First-principles data

[G0W0+BSE] RbNCO (space group R3m), on the lattice of KNCO: lowest direct exciton binding energy = 2.295 eV, energy of the first bright exciton = 5.786 eV, refractive index n at 589 nm with electron-hole interaction = 1.500
[B3LYP] CdSnMg₂Se₄ (space group C2/m), -0.75% biaxial strain in the (010) plane: theoretical minimum direct band gap = 2.540 eV